[rev-vdW-DF2] Si(110) with adsorbed H covering the rest of the surface, band of the Si-Cl stretch of Cl bonded to Si (one mode per cell) at the reacting site before the step SiH2Cl* → SiH* + HCl(g) (at two bonded surface atoms (Si-SiH2Cl and Si-H)), simulation cell of 1.3 nm²: mean length of the stretching bonds = 2.085 Å
[rev-vdW-DF2] α-cristobalite SiO2(101) with 4.9 single silanols per nm², band of the O-H stretch of OH bonded to Si (the higher in wavenumber of 2 such; one mode per cell) at the reacting site after the step O-Hf(C5H5)(NMe2)2* → O-HfH(C5H5)(NMe2)* + MeN=CH2 (earlier: HfCp(NMe2)3 binds at O-H and loses NMe2 as HNMe2), 1.6 nm² cell (remark: the product may have lower forms): mean length of the stretching bonds = 0.985 Å